First-principles data

Formula, Space group, Functional, Result
Al3 Sr3 Zn1, "C2/m, no. 12", r2SCAN, principal EFG component V_zz at the Zn site -3.79 ×10²¹ V/m²; zinc electric field gradient (EFG) asymmetry parameter 0.58; magnitude of e²qQ/h at the Zn site 11.2 MHz; highest nuclear quadrupole resonance frequency of zinc 3.17 MHz
Cl2 Cs2 F4 Ti1, "C2/m, no. 12", r2SCAN+rVV10, principal EFG component V_zz at the Cs site -6.72 ×10²¹ V/m²; cesium electric field gradient (EFG) asymmetry parameter 0.75; magnitude of e²qQ/h at the Cs site 0.557 MHz; highest nuclear quadrupole resonance frequency of cesium 0.112 MHz; principal EFG component V_zz at the Ti site 8.82 ×10²¹ V/m²; titanium electric field gradient (EFG) asymmetry parameter 0.19
Ag4Ga5Al, P2/m, r2SCAN, principal EFG component V_zz at the Al site -0.54 ×10²¹ V/m²; aluminum electric field gradient (EFG) asymmetry parameter 0.09; magnitude of e²qQ/h at the Al site 1.90 MHz; highest nuclear quadrupole resonance frequency of aluminum 0.569 MHz
Cu(NO3)2, Pmn21, r2SCAN, principal EFG component V_zz at the Cu site -13.1 ×10²¹ V/m²; copper electric field gradient (EFG) asymmetry parameter 0.35; magnitude of e²qQ/h at the Cu site 69.6 MHz; highest nuclear quadrupole resonance frequency of copper 35.5 MHz